DFT results

1. Bi5TiNbWO15 (C2), neutral O vacancy: r²SCAN vacancy-induced change in total magnetic moment 0.00 Bohr magnetons
2. spinel CdLa₂Se₄, neutral point defect V_Se: r2SCAN+rVV10 (remark: unsure) vacancy-induced change in total magnetic moment 0.00 Bohr magnetons
3. CaAg2 (Imma), neutral Ca vacancy: r²SCAN vacancy-induced change in total magnetic moment 0.00 Bohr magnetons
4. HfScN₂ (No. 166), neutral point defect V_N: r²SCAN vacancy-induced change in total magnetic moment 0.00 Bohr magnetons
5. AgSb₄Se₇ (No. 164), neutral point defect V_Ag: r2SCAN+rVV10 vacancy-induced change in total magnetic moment 0.00 Bohr magnetons
6. InKTe₂ (No. 140), neutral point defect V_In: r²SCAN vacancy-induced change in total magnetic moment 1 Bohr magnetons
7. Sr₃In₂P₄O₁₆ (No. 14), neutral point defect V_O: HSE vacancy-induced change in total magnetic moment 0.00 Bohr magnetons
8. corundum-type Ga₂O₃, neutral point defect V_O: HSE vacancy-induced change in total magnetic moment 0.00 Bohr magnetons